First-principles data

Task: estimate the RPBE//r2SCAN+rVV10 result for initially clean AlN(10-10) with 2.2 nm⁻² of N replaced, each by 3 F (simulation cell with a 0.93 nm² cross-section parallel to the surface).
Answer: ΔE_vac vs. the unmodified surface (referenced to the potential deep in the slab) 2.37 eV

Q: What does RPBE//r2SCAN+rVV10 give for HF-covered Si(111):H (one H atop each top-layer Si atom, 2.6 adsorbed HF per nm²) (simulation cell with a 1.15 nm² cross-section parallel to the surface) (remark: a rebuilt layer, which a real surface needn't reach; r2SCAN+rVV10 missed its lab check on level shifts)?
A: The ΔE_vac vs. the unmodified surface (referenced to the potential deep in the slab) is 0.49 eV.

Q: What does RPBE//r2SCAN+rVV10 give for an initially uncovered monoclinic-phase ZrO2 (-111) facet following adsorption of 1.5 HF per square nanometre (simulation cell with a 1.33 nm² cross-section parallel to the surface)?
A: The ΔE_vac vs. the unmodified surface (referenced to the potential deep in the slab) is -0.19 eV.

Q: What does RPBE//r2SCAN+rVV10 give for F-containing amorphous Al2O3 (restructured, HF uptake of 0.9 molecules nm⁻²) (simulation cell with a 1.11 nm² cross-section parallel to the surface) (remark: a rebuilt layer, which a real surface needn't reach; one patch of a glass that a learned potential made)?
A: The ΔE_vac vs. the unmodified surface (referenced to the potential deep in the slab) is 0.04 eV.

Q: What does rev-vdW-DF2//r2SCAN+rVV10 give for Si0.5Ge0.5(100)(2×1) with one H on each dimer atom and 3.3 HF per nm² adsorbed onto it (simulation cell with a 1.23 nm² cross-section parallel to the surface) (remark: a rebuilt layer, which a real surface needn't reach; one random arrangement of the alloy; r2SCAN+rVV10 missed its lab check on level shifts)?
A: The ΔE_vac vs. the unmodified surface (referenced to the potential deep in the slab) is 0.39 eV.

Q: What does RPBE//r2SCAN+rVV10 give for the (0001) face of beta-Si3N4 bearing, per square nanometer, 6.0 F and 6.0 NH, then modified by adsorption of 4.0 HF per square nanometer (simulation cell with a 1.50 nm² cross-section parallel to the surface) (remark: a rebuilt layer, which a real surface needn't reach)?
A: The ΔE_vac vs. the unmodified surface (referenced to the potential deep in the slab) is 0.19 eV.

Q: What does HSE06//r2SCAN+rVV10 give for hydroxylated anatase TiO2(001) (4.7 terminal OH nm⁻²) after exchange of 0.8 OH nm⁻² for Cl (simulation cell with a 1.28 nm² cross-section parallel to the surface) (remark: a rebuilt layer, which a real surface needn't reach)?
A: The ΔE_vac vs. the unmodified surface (referenced to the potential deep in the slab) is 0.29 eV.

Q: What does r2SCAN+rVV10 give for hydroxylated wurtzite ZnO(0001) with 5.6 nm⁻² bridging OH, dosed to an adsorbed HF coverage of 1.8 nm⁻² (simulation cell with a 1.08 nm² cross-section parallel to the surface) (remark: a rebuilt layer, which a real surface needn't reach; the polar slab has an unscreened field)?
A: The ΔE_vac vs. the unmodified surface (referenced to the potential deep in the slab) is 1.19 eV.

Task: estimate the r2SCAN+rVV10 result for Cl-substituted hydroxylated β-Ga2O3(010) (0.7 OH/nm² replaced, out of 5.8 terminal and 5.8 bridging OH/nm²) (simulation cell with a 1.37 nm² cross-section parallel to the surface).
Answer: ΔE_vac vs. the unmodified surface (referenced to the potential deep in the slab) 0.32 eV

Q: What does RPBE//r2SCAN+rVV10 give for the surface of amorphous HfO2, initially clean, on which O atoms at an areal density of 2.5 nm⁻² have each been replaced with 2 Br (simulation cell with a 1.20 nm² cross-section parallel to the surface) (remark: a rebuilt layer, which a real surface needn't reach; one patch of a glass that a learned potential made)?
A: The ΔE_vac vs. the unmodified surface (referenced to the potential deep in the slab) is 0.41 eV.

Q: What does r2SCAN+rVV10 give for hydroxylated bixbyite In2O3(111) [3.4 bridging OH nm⁻², 1.1 OH nm⁻² → Cl] (simulation cell with a 1.78 nm² cross-section parallel to the surface)?
A: The ΔE_vac vs. the unmodified surface (referenced to the potential deep in the slab) is 0.71 eV.

Task: estimate the r2SCAN+rVV10 result for F-containing amorphous SiO2 (restructured, HF uptake of 4.1 molecules nm⁻²) (simulation cell with a 1.45 nm² cross-section parallel to the surface) (remark: a rebuilt layer, which a real surface needn't reach; one patch of a glass that a learned potential made).
Answer: ΔE_vac vs. the unmodified surface (referenced to the potential deep in the slab) -0.35 eV

Q: What does HSE06//r2SCAN+rVV10 give for a rearranged form of amorphous InGaZnO4 with OH, after adsorbing 0.9 HF per nm² (1.16 nm² cell) (remark: one patch of a glass that a learned potential made)?
A: The ΔE_vac vs. the unmodified surface (referenced to the potential deep in the slab) is 0.11 eV.

Task: estimate the r2SCAN+rVV10 result for monolayer MoS2 with 11.5 × 10¹⁴ cm⁻² of its sulfur atoms replaced by oxygen (simulation cell with a 1.40 nm² cross-section parallel to the surface).
Answer: ΔE_vac vs. the unmodified surface (referenced to the potential deep in the slab) 1.48 eV

Q: What does r2SCAN+rVV10 give for the clean InP(110) surface after uptake of 12.2 H atoms/nm² (simulation cell with a 1.47 nm² cross-section parallel to the surface) (remark: a rebuilt layer, which a real surface needn't reach; this method missed its lab check on level shifts)?
A: The ΔE_vac vs. the unmodified surface (referenced to the potential deep in the slab) is -0.51 eV.

Q: What does rev-vdW-DF2//r2SCAN+rVV10 give for HF/hydroxylated Y2O3(111) (bixbyite, 4.1 HF per nm² adsorbed on a surface with 3.1 bridging OH per nm²) (simulation cell with a 1.94 nm² cross-section parallel to the surface)?
A: The ΔE_vac vs. the unmodified surface (referenced to the potential deep in the slab) is -0.15 eV.